DFT results

At the HSE06+D3 level, TlLiHPO3 (C2) shows a formation energy from the elements of -1.74 eV per atom.

According to r2SCAN+rVV10, InBiO4 (Cmmm) has a formation energy from the elements of -1.36 eV per atom.

At the r2SCAN+rVV10 level, Ca2O2F2 (C2/m) shows a formation energy from the elements of -3.25 eV per atom.

According to r2SCAN meta-GGA, BaSrAlSbO6 (F-43m) has a formation energy from the elements of -2.73 eV per atom.

At the r2SCAN+U level, Mo2Mg4O9 (C2/c) shows a formation energy from the elements of -2.55 eV per atom.

At the r2SCAN meta-GGA level, rutile ruthenium dioxide shows a formation energy from the elements of -1.19 eV per atom. When it is measured, the formation enthalpy is -72.8 kcal/mol (298 K).

According to r2SCAN+rVV10, Ag2CsCl3 (Immm) has a formation energy from the elements of -1.23 eV per atom.

According to r2SCAN meta-GGA, Ni2Pd3 (C2/c) has a formation energy from the elements of 0.03 eV per atom.